{"compound": "Cu2O(100) with 5.6 bridging OH per nm² (a model of copper's native oxide) versus amorphous SiO2 with 4.1 OH per nm²", "system": "initial uptake of tricarbonyl(trimethylenemethane)ruthenium after the inhibitor acetylacetone (enol) (100 Pa; a full layer wherever it stays), precursor at 10 Pa", "method": "transition-state theory on HSE06-D3(BJ)//r2SCAN+rVV10 (no better than guessing on published processes)", "remark": "r2SCAN+rVV10 missed its lab check on sticking probabilities; first steps on ideal surfaces, not a film's selectivity; one patch of a glass that a learned potential made; the limits are for a further step that takes 1 s or no time; the reference surface relaxed to a lower form; the slab has a lower form; this approach missed its lab check on selectivity; uptake on oxidised Cu is rough", "lower limit of the base-10 logarithm of the rate of uptake on oxidised Cu relative to that on SiO₂ at 250 °C": -16.7, "lower limit of the base-10 logarithm of the rate of uptake on oxidised Cu relative to that on SiO₂ at 350 °C": -13.9, "upper limit of the base-10 logarithm of the uptake rate on oxidised copper relative to SiO₂ at 250 °C": -14.4, "upper limit of the base-10 logarithm of the uptake rate on oxidised copper relative to SiO₂ at 350 °C": -10.0}